crystal & space group & method & E_form [eV/atom] \\
\hline
ScRh2Si2 & I4/mmm & r2SCAN & -1.10 \\